With LDA, we obtain for SnAgNi2 (Fm-3m) (+2.4% biaxial strain parallel to (110)) a DOS near EF (about ±0.2 eV) of 0.577 states/eV per atom and an average Fermi velocity of 6.021 10⁵ m/s.